Calculated properties

GaFe (Pm-3m) by MACE-MPA-0 (machine-learned potential) => incompressibility 112 GPa
rhombohedral iron cobalt fluoride (FeCoF6) (R-3) by r2SCAN+rVV10 => maximum local spin moment 4.075 μ_B
tetragonal rubidium tin telluride (RbSnTe2) (I4/mcm) by SevenNet-l3i5 (machine-learned potential) => formation energy -0.6 eV per atom
orthorhombic intermetallic Ag7Ga (Pmmm) by HSE06 => density of states within about 0.2 eV of the Fermi energy 0.234 states/eV per atom